According to TM, Mn3FeSe4F4 (#156) (remark: doubtful: it includes the strain energy of another functional's geometry) has an energy of mixing from MnSeF and FeSeF in the P3m1 structure of 12.6 meV/atom.